Simulation summary

Compound, Case, Method, Remark, Result
"Si(100)-(2×1) slab fully H-capped at the dimers, one H per dimer atom", "etch step H2O2(g) → H2O (near the surface, with no covalent bond to it) + O (on its neighbour Si and the site's own Si), with the surface's Si-Si (the named bond) parted (the first reaction of H2O2 near the Si-Si back bond of (*Si)2SiF2; once the site has reacted with 1 HF), 1.18 nm² cell", transition-state theory on HSE06-D3(BJ)//r2SCAN+rVV10 with a CCSD(T) cluster correction, r2SCAN+rVV10 missed its lab check on barriers; another bond may react more easily, "base-10 logarithm of the forward rate per unoccupied site in s⁻¹, from the gas at 1 Torr, 25 °C -8.6; base-10 logarithm of the forward rate per unoccupied site in s⁻¹, from the gas at 1 Torr, 250 °C -4.0; base-10 logarithm of the forward rate per unoccupied site in s⁻¹, from the gas at 1 Torr, 600 °C -1.4; log10(k/s⁻¹) from the adsorbed state at 25 °C -2.4; log10(k/s⁻¹) from the adsorbed state at 250 °C 3.8; log10(k/s⁻¹) from the adsorbed state at 600 °C 7.1"
O vacancy near the amorphous HfO₂/amorphous InGaZn₄O₇ interface, "1.8 Å into the amorphous HfO2 from interface 1, total charge +2, reaction: H in the O vacancy + H on a nearby anion → the vacancy + H2", r2SCAN, one path at one site in one model; may include a change elsewhere in the stack; not checked against measurements, activation energy of the reverse reaction 0.82 eV
Pt substituting for one Al atom at a depth of 2.4 Å in Al(111), -, BEEF-vdW on rescaled rev-vdW-DF2 geometries, the same calculation in rev-vdW-DF2 missed its lab check on pure metals, "substitution energy E_sub (Pt on the Al site, elemental solid reference states) -1.75 eV"
surface step CHCHCHCCH* + O* → CHCCHCHC* + OH* on the (101̄1) face of ruthenium, -, r2SCAN+rVV10//rev-vdW-DF2, not checked against measurements, energy of reaction with all species adsorbed separately 0.14 eV
amorphous InGaZnO₄ cooled from the melt at 3 K/ps, "Zn atom (bonded to 5 O at 2.00 to 2.30 Å), defect-free, quenched sample 8", LAK on r2SCAN geometries, such values missed their lab check; a learned potential made the glass, nuclear quadrupole coupling constant C_Q of ⁶⁷Zn -21.0 MHz
"unsupported MgO(210) film (NaCl structure, Fm-3m, 16 cation layers)", bare, one-shot HSE06 on r2SCAN+rVV10 orbitals and geometries, not checked against measurements; the k-mesh can miss a band edge, "electron affinity from the bulk CBM, averaged over both surfaces -0.21 eV"
gas-phase dissociative electron attachment e⁻ + AlCl2(hfac) → AlCl(hfac) + Cl⁻, hfac: hexafluoroacetylacetonato, PBE0-D3(BJ)//ωB97X-D3(BJ), not checked against measurements, thermochemical threshold at 0 K 0.93 eV
OH-terminated amorphous SiO₂ (4.1 OH nm⁻²), "reaction Mo(MeCp)(CO)2(NO) → Mo(MeCp)(CO)(NO)* + CO (Mo(MeCp)(CO)2(NO) = dicarbonyl(methylcyclopentadienyl)(nitrosyl)molybdenum), 1.45 nm² cell, gas at 10 Pa", transition-state theory on optB88-vdW//r2SCAN+rVV10, r2SCAN+rVV10 missed its lab check on sticking probabilities; a lower path may exist; one patch of a glass that a learned potential made; the slab has a lower form; with estimated vibrations, base-10 logarithm of the unimolecular rate constant from the adsorbed state in s⁻¹ at 250 °C -6.3